Simulation summary

MACE-MPA-0 (machine-learned potential) gives YOF in P4/nmm a lowest optical phonon at the zone centre (negative if imaginary) of 93.64 cm⁻¹.
HISS gives tetragonal Y2ZnIn in P4/mmm (-1.2% uniaxial strain parallel to [001]) a lowest optical phonon at the zone centre (negative if imaginary) of 108.1 cm⁻¹.